Computed values

HoGeTe₃ [R3̄] / hybrid DFT (HSE06) (remark: 4f levels left out) / calculated direct gap Eg^dir: 1.61 eV / calculated electronic band gap Eg with SOC included: 1.05 eV
HfOs₂Al₂ [I4/mmm], (001) surface, slab: large / the study of adsorption in BEEF-vdW (on RPBE's structures) / σ_BEEF-vdW(ΔE_ads(H)): 0.14 eV
Zn₂PdO₄ [Cmmm] / the study of doping limits (r2SCAN, against HSE06's band edges) / p-type dopability limit above the valence band edge: 1.01 eV
CuVO₄ [Pbcn] / r2SCAN+U / mean atomic volume: 11.6 Å³ per atom